Calculated properties

With r²SCAN on r²SCAN+rVV10 geometries, we obtain for one Xe atom in low-k organosilicate glass (SiCOH) with a 1:1 CH3:Si ratio (Si$_{22}$C$_{22}$O$_{33}$H$_{66}$ supercell) (single-cell bottleneck, center-to-nearest-atom distance 1.53 Å in the pristine glass, closest approach 2.87 Å between Xe and H) (remark: not checked against measurements; the glass is a bond-switching model; what the saddle joins is unconfirmed; one of the path's saddles is unconfirmed, so the barrier may be too low; a lower path may be missing; the top is approximate, as no saddle converged) a permeation barrier (highest point on the lowest-barrier path through the glass, relative to the free gas) of 0.73 eV and an overall diffusion barrier along the optimal minimum-energy path (MEP) through the glass, referenced to the lowest-energy site of 0.57 eV.

With rev-vdW-DF2 on r²SCAN+rVV10 geometries, we obtain for one Ar atom in Si$_{30}$B$_8$O$_{72}$ model of borosilicate glass with four B for every 15 Si (bottleneck in one amorphous cell, ringed by 7 Si, 3 B and 10 O atoms, centred 2.34 Å from the closest atom of the unperturbed matrix, shortest contact d(Ar–B) = 2.71 Å) (remark: not checked against measurements; the glass is a bond-switching model) a permeation barrier (highest point on the lowest-barrier path through the glass, relative to the free gas) of 0.57 eV and an overall diffusion barrier along the optimal minimum-energy path (MEP) through the glass, referenced to the lowest-energy site of 0.86 eV.

With r²SCAN on r²SCAN+rVV10 geometries, we obtain for one Xe atom in amorphous SiO2 with one OH group to six Si (modelled as Si36O75H6) (at one cell's bottleneck, in a ring of 12 Si and 12 O atoms, centred 2.36 Å from the nearest atom of the undisturbed glass, closest contact Xe to O 2.89 Å) (remark: not checked against measurements; the glass is a bond-switching model) a permeation barrier (highest point on the lowest-barrier path through the glass, relative to the free gas) of 1.56 eV and an overall diffusion barrier along the optimal minimum-energy path (MEP) through the glass, referenced to the lowest-energy site of 1.64 eV.

Calculations on one HF molecule in organosilica glass (SiCOH) with Si:CH3 = 3:1 (model composition Si$_{30}$C$_{10}$O$_{55}$H$_{30}$) (single-cell bottleneck, center-to-nearest-atom distance 1.54 Å in the pristine glass, closest approach 2.21 Å between H and O) with rev-vdW-DF2 on r²SCAN+rVV10 geometries (remark: not checked against measurements; the glass is a bond-switching model) yield a permeation barrier (highest point on the lowest-barrier path through the glass, relative to the free gas) of 0.02 eV and an overall diffusion barrier along the optimal minimum-energy path (MEP) through the glass, referenced to the lowest-energy site of 0.45 eV.

With r²SCAN+rVV10, we obtain for one Kr atom in fluorosilicate glass (SiOF) with 7% F (modelled as Si36F8O68) (at one cell's bottleneck, centred 2.34 Å from the nearest atom of the undisturbed glass, closest contact Kr to F 2.87 Å) (remark: not checked against measurements; the glass is a bond-switching model) a permeation barrier (highest point on the lowest-barrier path through the glass, relative to the free gas) of 0.49 eV, an overall diffusion barrier along the optimal minimum-energy path (MEP) through the glass, referenced to the lowest-energy site of 0.76 eV and a zero-point energy correction to the permeation barrier of 0.01 eV.

With r²SCAN on r²SCAN+rVV10 geometries, we obtain for one NO molecule in amorphous SiOCN with 11% H (modelled as Si40O40N18C10H14) (at one cell's bottleneck, in a ring of 7 Si, 2 N and 5 O atoms, centred 1.8 Å from the nearest atom of the undisturbed glass, closest contact N to O 2.40 Å) (remark: not checked against measurements; the glass is a bond-switching model; the search can miss sites where the gas takes an electron or reacts) a permeation barrier (highest point on the lowest-barrier path through the glass, relative to the free gas) of 1.85 eV and an overall diffusion barrier along the optimal minimum-energy path (MEP) through the glass, referenced to the lowest-energy site of 2.00 eV.

With rev-vdW-DF2 on r²SCAN+rVV10 geometries, we obtain for one CO molecule in hydrogenated amorphous silicon carbide (SiC:H) with 42% H (modelled as Si40C44H60) (at one cell's bottleneck, in a ring of 9 Si and 9 C atoms, centred 1.53 Å from the nearest atom of the undisturbed glass, closest contact C to H 1.86 Å) (remark: not checked against measurements; the glass is a bond-switching model; for the intact gas, which may also react with the glass; a lower path may be missing) a permeation barrier (highest point on the lowest-barrier path through the glass, relative to the free gas) of 1.90 eV and an overall diffusion barrier along the optimal minimum-energy path (MEP) through the glass, referenced to the lowest-energy site of 1.87 eV.

Calculations on one He atom in amorphous silicon oxycarbide with 9% C and no H (modelled as Si42C10O64) (at one cell's bottleneck, in a ring of 7 Si and 7 O atoms, centred 2.3 Å from the nearest atom of the undisturbed glass, closest contact He to O 2.38 Å) with r²SCAN on r²SCAN+rVV10 geometries (remark: not checked against measurements; the glass is a bond-switching model) yield a permeation barrier (highest point on the lowest-barrier path through the glass, relative to the free gas) of 0.19 eV and an overall diffusion barrier along the optimal minimum-energy path (MEP) through the glass, referenced to the lowest-energy site of 0.19 eV.